When FrGa3 [I-4m2] is calculated with r²SCAN + SOC, the VB spin splitting is 2 meV and the SOC-induced conduction-band spin splitting is 9 meV.
When CuBaH$_3$ [Cmc2$_1$, #36] is calculated with r²SCAN + SOC, the VB spin splitting is 0.00 meV, the linear-in-k valence-band spin-splitting parameter is 0.06 eV Å and the SOC-induced conduction-band spin splitting is 0.00 meV.